Calculated properties

Calculations on the reaction Ru(tmm)(CO)3 → Ru(tmm)(CO)2* + CO* (Ru(tmm)(CO)3 = tricarbonyl(trimethylenemethane)ruthenium) at a full inhibitor layer of (dimethylamino)trimethylsilane (bound by SiMe3(NMe2) → SiC5H14N* + ½ H2; 1.9 per nm²) on clean (0001) surface of ruthenium (slab cell with a surface area of 1.57 nm²) with r2SCAN+rVV10 (remark: the inhibitors move aside, over an unknown barrier) yield a Bader charge of the reacting C atom at the transition state of 0.70 e.

With r2SCAN+rVV10, we obtain for the reaction CHO2* → H* + CO2 at a full inhibitor layer of HCOOH (bound by HCOOH → CHO2* + ½ H2; 7.2 per nm²) on clean (110) surface of molybdenum (slab cell with a surface area of 1.54 nm²) a Bader charge of the reacting C atom at the transition state of 1.55 e and a Bader charge of the reacting H atom at the transition state of -0.17 e.